Simulation summary

Compound; Symmetry; Functional; Result
triclinic NiTa₂F₁₂; P1̄, #2; HSE03; magnetization M 0.1 Bohr magnetons per atom
rhombohedral BaCu₂In; R3̄m, #166; OFR2; "density of states within about 0.2 eV of the Fermi energy 0.572 states/eV per atom; Fermi velocity averaged over the Fermi surface 5.248 10⁵ m/s"